Simulation summary

- elementary step MoO2Br2* → MoOBr2* + O* on Si-covered Mo(321) with 5.4 preadsorbed Si atoms per nm², surface cell area 1.11 nm²: harmonic transition-state theory on RPBE//rev-vdW-DF2 (remark: may be too fast, as any rise to the separated fragments isn't counted) log10 of the reaction probability per collision from the gas (300 °C) 0.0
- reaction Rh(acac)(CO)2* → Rh(CH3C(O)CHC(CH2)O)(CO)2* + H* on Rh(111) precovered with 11.4 Al per nm², 1.57 nm² cell, acac: acetylacetonate: harmonic transition-state theory on RPBE//rev-vdW-DF2 (remark: the layer has a lower arrangement that the search missed; the surface itself rearranges; the search may have missed a lower arrangement of the layer; may be too fast, as any rise to the separated fragments isn't counted; further bonds break past the saddle) log10 of the reaction probability per collision from the gas (300 °C) 0.0
- the reaction RuCp2* → Ru(Cp)* + (Cp)* on Ru(10-11): harmonic transition-state theory on r2SCAN+rVV10//rev-vdW-DF2 (remark: the same calculation in rev-vdW-DF2 missed its lab check on barriers; the saddle is mainly another motion than the bond's breaking) log10 of the reaction probability per collision from the gas (300 °C) -0.3
- reaction Ir(MeCp)(chd)* → Ir(MeCp)* + chd* on Ir(211) precovered with 7.7 NH per nm², 1.82 nm² cell, chd: 1,3-cyclohexadiene: harmonic transition-state theory on rev-vdW-DF2 (remark: this method missed its lab check on clean surfaces' barriers; the barrier may be far too high, as the path may not begin at the reactant's lowest pose; a lower path may have been missed; DFT didn't follow the whole path; may be too fast, as any rise to the separated fragments isn't counted) log10 of the reaction probability per collision from the gas (300 °C, if the layer doesn't block it) -7.2